Si on the P site (site 5 of 5) in ordered Ga0.625Al0.375P0.625As0.375 (Pm, No. 6) (1 in every 10 substituted) was studied in HSE (remark: doubtful: it includes the strain energy of another functional's geometry), where its substitution energy E_sub equals 1.71 eV.
Pb on the Al site (site 2 of 3) in Al3P2As (Cmc2_1, No. 36) (1 in every 36 substituted) was studied in GGA-PBEsol, where its substitution energy E_sub equals 2.28 eV.
Within MACE-MPA-0 (machine-learned potential), Ga on the Pt site (site 1 of 2) in Pt2Al (Pnma, No. 62) (1 in every 16 substituted) is found to have a substitution energy E_sub of 0.38 eV.
Ga on the Si site in PtPdSi (P4/nmm, No. 129) (1 in every 8 substituted) was studied in HSE, where its substitution energy E_sub equals -0.20 eV.